First-principles data

crystal  symmetry  system  method  remark  result
gaseous SeMe(CF3)⁺  -  doublet, cation of: methyl(trifluoromethyl)selenium  ωB97X-D3(BJ)  -  shortest Se-C distance (center to ligand) 1.911 Å; longest Se-C distance (center to ligand) 2.028 Å; C-Se-C angle 97 degrees
HCl attack on an InCl₂(H₂O)-AsH₂ cluster representing InAs with In–As bond rupture in aqueous medium  -  with 3 extra waters treated explicitly, 1 mol L⁻¹ preassembled etchant, metal first coordinates the incoming group  LC-ωPBE-D3(BJ)/SMD//B3LYP-D4  this method missed its lab check; the change with temperature is unreliable; the metal has fewer neighbors than in many solids, so may react far more easily than its film; the metal may hold too few waters; ωB97M-V's barriers on metals are below measured ones  log10 of the Eyring rate per bond in s⁻¹ (80 °C, 1 mol/L of preassociated etchant) 7.2
gas-phase reaction SiMe(OMe)3 → Si(OMe)3 + Me  -  -  PBE0-D3(BJ)  -  Si-C distance to the leaving ligand in the reactant 1.848 Å; total Wiberg-Mayer bond order to the leaving ligand 0.83; relaxed force constant of the bond that breaks 310 N/m; Bader charge on the leaving ligand in the reactant -0.70 e; electronic dissociation energy to unrelaxed fragments 447 kJ/mol
MnP-type nickel monosilicide  Pnma  Oᵢ migration, path: the lowest for long-range travel along one line  RPBE  not checked against measurements  migration barrier 0.37 eV
Rh(211) with adsorbed CH₂C(O)CHC(CH)O  -  -  optB88-vdW//rev-vdW-DF2  the same calculation in rev-vdW-DF2 missed its lab check  formation energy (against CH4(g), H2O(g) and H2(g)) 4.70 eV
gaseous WO(NH2)2⁺  -  doublet, cation of: diamidooxotungsten  ωB97X-D3(BJ)  -  zero-point energy 1.504 eV; lowest harmonic wavenumber 60 cm-1; highest harmonic wavenumber 3599 cm-1
β-gallium oxide  -  Er_Ga, 1 × 10²⁰ charge-neutral defects per cm³ on octahedral gallium sites, mean over crystal directions  PBEsol (partly with r2SCAN force constants) + T-matrix and Boltzmann transport  the same calculation in r2SCAN missed its lab check; probably a little high, from the phonon mesh  reduction of the lattice thermal conductivity at 300 K 25 %; added thermal resistivity at 300 K 19 m K/kW
L12 scandium trialuminide  Pm3̄m  (001)-oriented single crystal, current direction [100], completely diffuse boundary scattering at the surfaces  r2SCAN + a Boltzmann size-effect model  not checked against measurements; its bulk resistivity comes from a calculation that missed its lab check  thin-film resistivity at 295 K (5 nm thick) 18.4 μΩ cm; thin-film resistivity at 295 K (10 nm thick) 12.9 μΩ cm; thin-film resistivity at 295 K (20 nm thick) 9.65 μΩ cm